Calculated properties

crystal & symmetry & system & theory & result \\
\hline
LiCa$_3$NbN$_4$ & C2/c, No. 15 & - & r2SCAN with independent particles and HSE06's gap & independent-particle electronic dielectric constant 5.09; polarization-dependent absorption edge shift 0.53 eV; theoretical maximum solar cell efficiency for a film 500 nm thick 5.9 %; abs. coeff. (589 nm) 0.00 per μm \\
K4CaZnTe4 & I222 & - & r2SCAN with independent particles and HSE06's gap & independent-particle electronic dielectric constant 4.43; constringence 9.5; polarization-dependent absorption edge shift 0.06 eV; theoretical maximum solar cell efficiency for a film 500 nm thick 3.3 %; abs. coeff. (589 nm) 0.00 per μm \\
Sn$_6$SiO$_8$ & F$\bar{4}$3m, No. 216 & - & r2SCAN+rVV10 with independent particles and HSE06's gap & independent-particle electronic dielectric constant 5.11; polarization-dependent absorption edge shift 0.00 eV; theoretical maximum solar cell efficiency for a film 500 nm thick 8.0 %; abs. coeff. (589 nm) 0.00 per μm \\
KInZrBr$_6$ & R3, No. 146 & - & r2SCAN+rVV10 with independent particles and HSE06's gap & independent-particle electronic dielectric constant 4.34; constringence 10.7; polarization-dependent absorption edge shift 0.00 eV; theoretical maximum solar cell efficiency for a film 500 nm thick 2.2 %; abs. coeff. (589 nm) 0.00 per μm \\
RbInZrBr$_6$ & R3, No. 146 & - & r2SCAN+rVV10 with independent particles and HSE06's gap & independent-particle electronic dielectric constant 4.28; constringence 12.0; polarization-dependent absorption edge shift 0.01 eV; theoretical maximum solar cell efficiency for a film 500 nm thick 1.6 %; abs. coeff. (589 nm) 0.00 per μm \\
CdInGaSe$_4$ & I$\bar{4}$, No. 82 & - & r2SCAN+rVV10 with independent particles and r2SCAN+rVV10's gap & independent-particle electronic dielectric constant 7.30; polarization-dependent absorption edge shift 0.25 eV \\
AgAlO2 & I-42d & gap: HSE06, wavelength: 532, thickness: 500 & r2SCAN with independent particles and HSE06's gap & independent-particle electronic dielectric constant 3.56 \\
RbBr2F & P4/mmm & - & r2SCAN with independent particles and HSE06's gap & independent-particle electronic dielectric constant 3.36; polarization-dependent absorption edge shift 1.29 eV; theoretical maximum solar cell efficiency for a film 500 nm thick 0.6 %; abs. coeff. (589 nm) 0.00 per μm \\
SnSb2Br2 & R-3m & - & r2SCAN with independent particles and rev-vdW-DF2's gap & independent-particle electronic dielectric constant 11.27; polarization-dependent absorption edge shift 0.50 eV \\
HgHfF$_6$ & I4/m, No. 87 & gap: own, wavelength: 589, thickness: 500 & r2SCAN with independent particles and r2SCAN's gap & independent-particle electronic dielectric constant 2.28 \\
PtBr2F2 & Cmmm & - & r2SCAN+rVV10 with independent particles and HSE06's gap & independent-particle electronic dielectric constant 5.81; polarization-dependent absorption edge shift 0.40 eV; theoretical maximum solar cell efficiency for a film 500 nm thick 12.1 %; abs. coeff. (589 nm) 0.63 per μm \\
Mg$_2$SBr$_2$ & P$\bar{3}$m1, No. 164 & - & an independent-particle absorption spectrum (r2SCAN+rVV10, shifted to HSE06's gap) & independent-particle electronic dielectric constant 3.95; constringence 30.4; polarization-dependent absorption edge shift 0.05 eV; calculated optical absorption edge minus bandgap 0.30 eV \\